Compound & Case & Functional & Remark & Net s spin on the atom (in its PAW sphere) [electrons] & Net p spin on the atom (in its PAW sphere) [electrons] \\
\hline
a-InGaZnO4 (cooling rate 270 K/ps) & O atom (neighbours Ga at 1.83 Å (which has 4 O), In at 2.20 Å (5 O), In at 2.26 Å (7 O), In at 2.41 Å (5 O); 3.68 Å from the defect) at an O vacancy holding one H (charge 0; as H on metal; the missing O was bonded to 1 In, 1 Ga and 2 Zn; nearest metals Zn at 1.7 Å, In at 2.1 Å, Ga at 2.3 Å, Zn at 2.4 Å and In at 3.4 Å) & HSE06 on r2SCAN geometries & a learned potential made the glass; it may ionize in a larger cell; this form is never the stable one in HSE06 & 0.008 & 0.047 \\